Crystal  Space group  Case  Method  Remark  Result
Ca3Ag2Sn2As4  P-3m1  +1% biaxial strain in the (0001) plane  LDA  -  density of states within about 0.4 eV of the Fermi level 0.157 states/eV per atom
TiW2  P63/mmc  -  HSE  -  density of states within about 0.4 eV of the Fermi level 0.371 states/eV per atom; shear modulus (Hill average) 91.94 GPa; Young's modulus (Hill average) 243.9 GPa; elastic constant C11 388.6 GPa; elastic constant C12 163.5 GPa; elastic constant C13 160.2 GPa
tetragonal tungsten aluminum oxide WAlO4  P-421m, no. 113  -  r²SCAN  -  density of states within about 0.4 eV of the Fermi level 0.564 states/eV per atom; energy relative to the Cmmm order 102.9 meV/atom
monoclinic NiCoHf2Si2Ge2  Pm, no. 6  ordering with Pm symmetry, 75% of pairs unlike  optPBE-vdW  -  density of states within about 0.4 eV of the Fermi level 0.423 states/eV per atom
Nb12InAl3  Pmmm  -  GGA-PBEsol  -  density of states within about 0.4 eV of the Fermi level 1.200 states/eV per atom
orthorhombic intermetallic Zr3Pd3Al2Ga  Amm2, no. 38  ordering with Amm2 symmetry, 50% of pairs unlike  GGA-PBEsol  -  density of states within about 0.4 eV of the Fermi level 0.518 states/eV per atom; energy relative to the Amm2 order with 33% unlike pairs -0.170 meV/atom
triclinic zirconium titanium silicide ZrTiSi4  P-1, no. 2  [100]–[010] shear strain: +1.5%  r²SCAN  -  density of states within about 0.4 eV of the Fermi level 0.278 states/eV per atom; energy relative to the unstrained cell 1.095 meV/atom; shear stress 1.495 GPa
monoclinic intermetallic CoSn  P21/c, no. 14  using the IrSn cell parameters  r²SCAN  doubtful: the average over energy may be far from the value at the Fermi level itself, and can even change the other way  density of states within about 0.4 eV of the Fermi level 0.787 states/eV per atom
monoclinic Ge6Si5C3  Cm, no. 8  6 GPa  r²SCAN  -  density of states within about 0.4 eV of the Fermi level 0.057 states/eV per atom
tetragonal intermetallic UOsGa5  P4/mmm, no. 123  -  r²SCAN  -  density of states within about 0.4 eV of the Fermi level 0.592 states/eV per atom; largest spin moment on one atom 2.181 μB
Mn2Rh3Ge  P63/mmc  -  r²SCAN  not the ground state  density of states within about 0.4 eV of the Fermi level 0.598 states/eV per atom; spin polarisation near the Fermi level 5.90 %; shear modulus (Hill average) 61.34 GPa; Young's modulus (Hill average) 164.2 GPa; elastic constant C11 263.7 GPa; elastic constant C12 114.2 GPa
rhombohedral intermetallic MgY2Ni9  R3m, no. 160  -  r²SCAN  -  density of states within about 0.4 eV of the Fermi level 0.824 states/eV per atom; spin polarisation near the Fermi level -40.17 %; largest spin moment on one atom 0.412 μB